Computed values

MgSiN2 [R3m, #160] | LDA | density 3.164 g/cm³ | mean distance to the nearest neighbour 1.770 Å | lattice constant a 3.047 Å | lattice constant c 15.75 Å | mean distance from the Si site to its 4 nearest neighbours 1.819 Å [experimental value: MgSiN2 (Pna21): density = 3.12 g/cm³ (X-ray density, X-ray powder diffraction)]
CdBe3Te4 [Cm, #8] | PBEsol | density 5.408 g/cm³ | mean distance to the nearest neighbour 2.482 Å | lattice constant a 15.33 Å | lattice constant b 4.086 Å | lattice constant c 7.159 Å | β of the conventional cell 117.1 °
cubic CsMnF3 | PBE (remark: not the ground state) | density 4.824 g/cm³ | mean distance to the nearest neighbour 2.374 Å | lattice constant a 4.384 Å | mean distance from the Cs site to its 12 nearest neighbours 3.100 Å [experimental value: a = 4.331 Å (cubic perovskite (CsMnF3 II), high-pressure phase quenched to ambient conditions)]
Se5O [C2] | PBE+D3(BJ) | density 4.927 g/cm³ | mean distance to the nearest neighbour 2.154 Å | lattice constant a 11.34 Å | lattice constant b 4.325 Å | lattice constant c 6.861 Å | β of the conventional cell 124.6 °
YGaN2 [R-3m, #166] | PBE | density 6.340 g/cm³ | mean distance to the nearest neighbour 2.276 Å | lattice constant a 3.314 Å | lattice constant c 15.42 Å | mean distance from the Ga site to its 6 nearest neighbours 2.247 Å
InGaSe2Te [R3m, #160] | PBE+D3(BJ) | density 6.343 g/cm³ | mean distance to the nearest neighbour 2.725 Å | lattice constant a 3.973 Å | lattice constant c 27.00 Å | mean distance from the In site to its 6 nearest neighbours 2.799 Å
ordered Ta0.4Nb0.6P [P-6m2, #187] | PBEsol | density 8.496 g/cm³ | mean distance to the nearest neighbour 2.521 Å | lattice constant a 3.290 Å | lattice constant c 16.58 Å | mean distance from the P site to its 6 nearest neighbours 2.522 Å
WSiC2 [P-4m2, #115] | PBE | density 8.196 g/cm³ | mean distance to the nearest neighbour 1.954 Å | lattice constant a 3.158 Å | lattice constant c 4.792 Å | mean distance from the W site to its 4 nearest neighbours 2.044 Å